Simulation summary

Calculations on K4NaAg3O4 [I-42m] with WC (remark: doubtful: the cell and its end members may not have kept one structure) yield a ΔE_mix vs. P4/nmm KNaO and P4/nmm KAgO of 2.177 meV atom⁻¹.